First-principles data

With PBEsol, we obtain for perovskite BaTiO3 with 1 K for Ba and 1 Ta for Ti in 8 formula units (one quasi-random cell, stress-free, space group Cm, pseudocubic axes a ≤ b ≤ c) (remark: the same calculation in PBEsol on the r2SCAN+rVV10 structure missed its lab check) an optical permittivity along a of 5.84, an optical permittivity along b of 5.84 and an optical permittivity along c of 5.84.

Calculations on a Mg monomer at a close-packed step on W(110) with r²SCAN+rVV10 (remark: the slab's magnetism may be an artefact) yield a distance to the nearest W atom (at the step's foot) of 2.80 Å, a Bader charge (at the step's foot) of 1.33 e and a magnitude of its Hirshfeld spin moment (at the step's foot) of 0.00 μB.

With r2SCAN, we obtain for a vacancy on an O site near the interface of SiO<sub>2</sub> with polar-face 4H-SiC (structure model 4) (3.3 Å into the amorphous SiO2 from interface 1, the Si face, (0001), of 4H-SiC against SiO2, total charge 0, reaction: Si-Si + a free H atom → Si• + H-Si, or a bridge of H) (remark: one path at one site in one model; may include a change elsewhere in the stack; not checked against measurements) an energy of the initial state relative to the neutral site alone and a free H atom of -0.08 eV and an energy of the final state relative to the neutral site alone and a free H atom of -2.28 eV.

Calculations on the ligand transfer O* + BF3 → O-BF2* + F*, which hands F to a top Ga atom (originally bonded to 3 O) on bare β-Ga2O3(010) (1.37 nm² cell) with rev-vdW-DF2//r²SCAN+rVV10 (remark: not checked against measurements; the surface is metastable, as it has a lower form) yield an activation barrier (from the adsorbed state) of 0.18 eV, a transition-state energy (relative to the separated reactants) of -1.88 eV and a reverse barrier of 0.57 eV.

With HSE06 on r²SCAN+rVV10 geometries, we obtain for wurtzite AlN with Mg on 8.33% of the cation sites and Zr on 8.33% of the cation sites ((0001) film at -1% biaxial strain, one quasi-random Al40Mg4Zr4N48 cell, uniform polarization reversal through the layered hexagonal structure) a calculated band gap (at the transition state) of 2.8 eV.

Calculations on an O atom (neighbours Ga at 2.00 Å (which has 5 O), In at 2.09 Å (5 O), In at 2.13 Å (6 O)) in a-InGaO (In:Ga = 1:1) (quenched structure 7, no defects, broadening of 1 eV, energy axis shifted so the ZnO peak matches experiment) with r²SCAN with half a core hole (remark: such values missed their lab check; a learned potential made the glass) yield an onset of the O K-edge absorption (where the cross-section reaches 0.25 Mb) of 531.50 eV, a centroid of the O K-edge absorption (over 528 to 548 eV) of 538.63 eV, a peak energy of the O K-edge absorption (1st of 3 peaks) of 533.4 eV, a peak energy of the O K-edge absorption (2nd of 3 peaks) of 535.2 eV and a peak energy of the O K-edge absorption (3rd of 3 peaks) of 538.1 eV.

With HSE06, we obtain for the complex formed by substitutional gallium on the aluminum site and a missing nitrogen atom in wurtzite aluminium nitride (charge +2, spin 1/2, about Cs symmetry, nucleus: Al with 3 N at 1.82 Å, 3.63 Å from the atom with the most spin) a quadrupole coupling eQVzz/h of ²⁷Al of 28.2 MHz, a field-gradient asymmetry η of 0.01, a net spin on the atom (in its Voronoi cell) of 0.065 electrons, a net s spin on the atom (in its PAW sphere) of -0.001 electrons, a net p spin on the atom (in its PAW sphere) of 0.003 electrons and a net d spin on the atom (in its PAW sphere) of 0.003 electrons.

With rev-vdW-DF2, we obtain for the reaction NH3* + F* → NH2* + HF* on Al/Ru-terminated RuAl(110) a N-H distance in the transition state (breaking bond) of 1.55 Å, a H-F distance in the transition state (forming bond) of 1.03 Å, a magnitude of the transition state's imaginary frequency (rigid slab) of 121 cm-1, a net Bader charge on the adsorbate in the transition state of -0.73 e and a zero-point correction to the forward barrier of -0.10 eV.

With binary-encounter-Bethe (BEB) theory on G0W0 levels//ωB97X-D3(BJ), we obtain for gaseous GaH(NH2)2 (name: diamidohydridogallium) (remark: not checked against measurements) a total electron-impact ionization cross section at 70 eV of 9.09 Å², a total electron-impact ionization cross section at 100 eV of 8.97 Å², a total electron-impact ionization cross section at 200 eV of 7.44 Å², a total electron-impact ionization cross section at 500 eV of 4.68 Å² and a total electron-impact ionization cross section at 1000 eV of 2.96 Å².

With ωB97M-V/C-PCM//B3LYP-D4, we obtain for Si-N bond breaking by aqueous N(CH<sub>3</sub>)<sub>4</sub>⁺/OH⁻ etchant in the Si nitride model cluster Si(NH<sub>2</sub>)<sub>2</sub>(OH)-NH<sub>2</sub> (extra explicit H2O: 3, etchant: 1 mol/L, preassociated, mechanism: associative) (remark: this method missed its lab check; ωB97M-V's Si-N barriers are far below those from measured etch rates) a Gibbs energy barrier at 25 °C (largest rise from the reactants or any minimum reached first) of 63.1 kJ/mol and a log10 of the Eyring rate per bond in s⁻¹ (25 °C, 1 mol/L of preassociated etchant) of 1.7.

Calculations on a regular near-interface Si–Si bond in SiO<sub>2</sub>/Si<sub>0.75</sub>Ge<sub>0.25</sub>(001) (Si<sub>0.75</sub>Ge<sub>0.25</sub> pseudomorphic to Si) (1.5 Å into the Si0.75Ge0.25 from interface 1, total charge 0, reaction: Si-Si + H2O → Si-OH + H-Si) with r2SCAN (remark: one path at one site in one model; a route with other bond changes is lower; HSE06 and r2SCAN have different tops; not checked against measurements) yield a forward barrier of 3.28 eV and a reverse barrier of 3.31 eV.

Calculations on a Ga dangling bond with two As and one O back-bond near the Al<sub>2</sub>O<sub>3</sub>/cation-terminated In<sub>0.5</sub>Ga<sub>0.5</sub>As(001) interface (0.5 Å into the In0.5Ga0.5As from interface 1, the upper cation-terminated (001) face of In0.5Ga0.5As against Al2O3, total charge 0, reaction: among the atoms of Ga• + HCl, a step that breaks As-In, In-O, O-Al and Cl-H and forms In-O, In-Cl, Ga-H and Al-O) with HSE06 (remark: one path at one site in one model; the reactants have a lower arrangement; not checked against measurements) yield an energy of the initial state relative to the neutral dangling bond alone and HCl in the gas of 0.24 eV.

Calculations on an O atom (neighbours Zn at 1.92 Å (which has 4 O), Zn at 1.95 Å (4 O), Zn at 2.02 Å (4 O), In at 2.15 Å (6 O)) in a-InZnO (In:Zn = 1:3) (quenched structure 6, no defects, broadening of 1 eV, energy axis shifted so the ZnO peak matches experiment) with r²SCAN with a full core hole (remark: not checked against measurements; a learned potential made the glass) yield a peak cross-section of the O K-edge absorption (1st of 3 peaks) of 0.91 Mb, a peak cross-section of the O K-edge absorption (2nd of 3 peaks) of 0.86 Mb and a peak cross-section of the O K-edge absorption (3rd of 3 peaks) of 0.45 Mb.

With r²SCAN+rVV10, we obtain for a surface Ti atom (bonded to H and 9 Ti; level with the adsorbate-free surface's top heavy atom; one of 2 alike) beside the adsorbed product of the step H2O → OH* + H* (H2O dissociates at a bond to H) on clean Ti(0001) (adsorbate coverage of 0.84 per nm²) (remark: the product may have lower forms) a bond length Ti-H of 1.98 Å, a shortest bond length Ti-Ti of 2.76 Å and a longest bond length Ti-Ti of 2.98 Å.

Calculations on a Ti atom (bonded to 4 O, and to 2 Ni of the surface) of intact adsorbed Ti(OMe)4 on pristine NiSi(010) in the Pnma setting with b as the smallest lattice parameter (adsorbate coverage of 0.89 per nm²) with RPBE ΔSCF on r²SCAN+rVV10 geometries (remark: not checked against measurements; the thin slab distorts; the surface is metastable, as it has a lower form; partly dissociated, with a bond stretched by over 18%; less sure for a transition metal in a compound) yield a core-level Ti 2p3/2 binding-energy shift (relative to Ti bonded to 4 O in gaseous Ti(OMe)4, after adding the adsorbate-free surface's work function) of -2.44 eV.

With ωB97M-V//ωB97X-D3(BJ), we obtain for the gas-phase dissociation Hf(MeCp)(NMe2)3⁺ → Hf(MeCp)(NMe2)2 + NMe2⁺ (rearranged) (remark: not checked against measurements) a dissociation energy at 0 K of 2.97 eV.

Calculations on the complex formed by substitutional aluminum on the hafnium site and substitutional lutetium on the hafnium site in monoclinic hafnium(IV) oxide (charge -2, atom: O with 1 Al at 1.86 Å, 1 Hf at 2.07 Å and 1 Lu at 2.21 Å, 1.9 Å from the defect) with r2SCAN yield a Bader charge of O (ground state) of -1.45 e and a change in the Bader charge of O (from the perfect crystal) of -0.15 e.

Calculations on an In atom (bonded to 5 O; to 6 O without the defect; 2.53 Å from the defect) at an O vacancy holding one H (charge +1; as H on metal; the missing O was bonded to 4 In; nearest metals In at 2.0 Å, In at 2.4 Å, In at 2.5 Å, In at 2.7 Å and Zn at 3.1 Å) in amorphous In-Zn oxide (In:Zn = 5:1) with LAK on r²SCAN geometries (remark: such values missed their lab check, which had only other elements; a learned potential made the glass) yield a quadrupole coupling C_Q of ¹¹⁵In of 334 MHz.

With rev-vdW-DF2, we obtain for an ordered monolayer of the sulfonic acid C4H10O3S (R-SO3H → RSO3* + ½ H2, R = butyl) on clean Au(111) (coverage 3.92 molecules nm⁻², 2 per surface cell) (remark: this kind of calculation missed its lab check; such changes were mostly too negative; without the herringbone reconstruction) a change in work function on coating of -0.30 eV.

Calculations on interstitial silicon diffusion in cubic calcium difluoride [Fm-3m] (path: the lowest for long-range travel, charge 0) with r2SCAN (remark: a rival form or path lies close; not checked against measurements) yield a migration barrier at a hydrostatic volume change of -1.5% of 0.369 eV, a migration barrier at a hydrostatic volume change of +1.5% of 0.361 eV, a migration barrier at -2% biaxial strain in the (001) plane in the most favourable orientation of 0.272 eV, a migration barrier at +2% biaxial strain in the (001) plane in the most favourable orientation of 0.232 eV, a migration barrier at -1% strain under uniaxial stress along [110] in the most favourable orientation of 0.330 eV and a migration barrier at +1% strain under uniaxial stress along [110] in the most favourable orientation of 0.299 eV.

Calculations on the complex formed by substitutional gallium on the hafnium site and substitutional tantalum on the hafnium site in hafnium zirconate [Pc] (atomically ordered alloy, global-minimum geometry for each charge state q) with HSE06 (remark: not checked against measurements) yield a relaxation volume (charge -2, Fermi level at the valence band top) of 4.9 Å³, a relaxation volume (charge -2, Fermi level at the conduction band bottom) of 1.4 Å³, a slope of the formation energy with tensile biaxial strain in the (001) plane (charge -2, Fermi level at the valence band top) of -202 meV/% and a slope of the formation energy with tensile strain under uniaxial stress along [100] (charge -2, Fermi level at the valence band top) of -93 meV/%.

With r²SCAN-D4/SMD//B3LYP-D4 with 12 explicit outer waters, we obtain for the aqueous equilibrium [Zn(C2H6O7P2)(H2O)4] ⇌ [Zn(C2H5O7P2)(H2O)4]⁻ + H⁺ (ligand, in any protonation state: 1-hydroxyethane-1,1-diphosphonate) (remark: the same calculation in ωB97M-V/SMD missed its lab check; the method's mean absolute error on like measurements is 2.6 log units) a pKa at 25 °C of 0.4.

Calculations on an SnS-type monolayer of SiGeSeTe (Si and Te above, Ge and Se below) (relaxed from a polar start) with r²SCAN+rVV10 (remark: not checked against measurements; another form is lower than the polar one) yield a valence band maximum relative to the vacuum above (at 0.78 of the way from Γ to X) of -4.169 eV and a conduction band minimum relative to the vacuum above (at 0.72 of the way from Γ to X) of -3.433 eV.

Calculations on an O atom (bonded to 3 In and 1 Ga; to 2 In and 1 Ga without the defect; 2.34 Å from the defect) at an O vacancy with two H 3.6 and 3.9 Å away (charge +2; as one H on metal and a hydroxyl; the missing O was bonded to 1 In and 3 Zn; the metals nearest to the vacant site are Zn at 1.7 Å, Zn at 2.2 Å, Zn at 2.2 Å, In at 2.5 Å and Zn at 3.0 Å) in amorphous indium gallium zinc oxide with an atomic ratio of In:Ga:Zn = 2:1:3 with r2SCAN (remark: such values missed their lab check; a learned potential made the glass) yield a quadrupole coupling C_Q of ¹⁷O of 2.76 MHz and a field-gradient asymmetry η of 0.89.

Calculations on a Zn atom (bonded to 4 O; 3.37 Å from the defect) at an O vacancy holding one H (charge +1; as H on metal; the missing O was bonded to 3 In and 1 Zn; nearest metals In at 2.0 Å, Zn at 2.0 Å, In at 2.3 Å, In at 2.4 Å and Ga at 3.2 Å) in amorphous indium gallium zinc oxide with an atomic ratio of In:Ga:Zn = 2:1:1 with HSE06 on r²SCAN geometries (remark: such values missed their lab check; a learned potential made the glass) yield a quadrupole coupling C_Q of ⁶⁷Zn of -30.6 MHz.

Calculations on the second transition state in the aqueous cleavage of the Si-C bond of Si(OH)3-CH2F (a cluster model of a low-k film, as made or after a plasma) by acid hydrolysis with H3O⁺ (3 further explicit waters, etchant at 1 mol/L, associative path; at this point: Si-C breaks and 2 H transfers) with ωB97M-V/SMD//B3LYP-D4 yield a Si-C Wiberg bond order (bond to the leaving group) of 0.37, an intrinsic atomic orbital charge on the central Si of 1.85 e and an intrinsic atomic orbital charge on the leaving C of -0.39 e.

With r²SCAN+rVV10, we obtain for Ba,Ta co-doped antipolar orthorhombic Pbca ZrO<sub>2</sub> with 6.25% Ba and 12.5% Ta on the cation sites (fully relaxed, single Zr<sub>26</sub>Ta<sub>4</sub>Ba<sub>2</sub>O<sub>64</sub> SQS) a mean Bader charge of Ta of 3.02 e, a mean Bader charge of Zr of 2.68 e, a mean Bader charge of Ba of 1.54 e and a mean Bader charge of O of -1.33 e.

Calculations on a freestanding (001)-oriented antipolar Pbca ZrO<sub>2</sub> thin film with a thickness of 6 cation layers (indexed on a 10.1 × 5.3 × 5.1 Å cell, bare, doped with 2 N for O and 1 O vacancy per 53 Å² cell, dopants in the second cation layer) with LDA on r²SCAN+rVV10 geometries (remark: not checked against measurements; includes a lasting rearrangement of the host; includes a move of the O vacancy to the surface) yield a solution energy (taking up NH3 and giving off H2O) of 2.609 eV per N and a change on doping in the vacuum-level step (face near the dopants minus far face) of 0.66 eV.

Calculations on a Ga atom (bonded to 4 O at 1.83 to 1.91 Å) (the lower in coupling of 2 such) in a-InGaO (In:Ga = 1:2) (non-defective cell, melt-quench realization 3) with HSE06 on r²SCAN geometries (remark: such values missed their lab check; a learned potential made the glass) yield a quadrupole coupling C_Q of ⁷¹Ga of 18.7 MHz.

With r²SCAN on HSE06 geometries, we obtain for Mg on Ga's site next to interstitial H in zinc-blende GaP [F-43m] (charge -1, spin 1/2, about Cs symmetry, nucleus: Ga with 4 P at 2.37 to 2.49 Å, with the most spin) (remark: this charge is never the stable one; the isotropic part lacks core polarization; in a test radical the isotropic part was over 25% off the all-electron value) an isotropic ⁶⁹Ga hyperfine coupling a of 1442 MHz and an axial ⁶⁹Ga hyperfine coupling b (A∥ = a + 2b) of 46.7 MHz.

With r²SCAN molecular dynamics, we obtain for the recoil ejection of O from the surface of fluorinated anatase TiO2(101), with 5.2 terminal F and 5.2 bridging F per nm² (kick along the outward normal to the O atom, which has 3 O-Ti bonds to the surface and lies 1.99 Å below the highest atom, 1.16 nm² cell at 0 K, one trajectory after a recoil of 11.64 eV) a force pulling the O back (at 61.01 fs) of 0.85 eV/Å and a force pulling the O back (at 88.01 fs) of 0.21 eV/Å.

With transition-state theory on ωB97M-V//r²SCAN+rVV10 with a CCSD(T) cluster correction, we obtain for the reaction O-SbI2* + H2O → O-SbI(OH)* + HI (co-reactant's ligand exchange; following O-H* + SbI3 → O-SbI2* + HI; the grafted Sb is bonded to one O of the surface) on low-cristobalite SiO<sub>2</sub>(101) with 4.9 single silanol groups per square nanometre (1.63 nm² surface cell) (remark: r2SCAN+rVV10 missed its lab check on barriers; a lower path may exist) a log10 of the rate constant of crossing the barrier in s⁻¹ (from the adsorbed state, 300 °C) of 1.8 and a log10 of the rate constant of crossing the barrier in s⁻¹ (from the adsorbed state, 400 °C) of 3.3.